Computed values

formula, space group, method, G [GPa], Young's modulus [GPa]
clinopyroxene CaMnSi₂O₆, -, r2SCAN+U, 57, 146
Al2 Te5, #12, r2SCAN+rVV10, 13, 33
B1 Ho1 Ir3, #221, DFT-PBEsol, 120.9, 312
Bi2 O6 U1, #164, r2SCAN+U, 54, 145
Bi6 Cl6 Ni1 O12 Sr5, #38, r2SCAN+rVV10, 27, 69
ordered U₂Co₂Ga₀.₅Al₀.₅, #83, DFT (r2SCAN), 32, 88
Al1 Pt1 Sc2, #225, DFT (r2SCAN), 40, 106
L12 MnNi3, Pm-3m, DFT (r2SCAN), 100, 256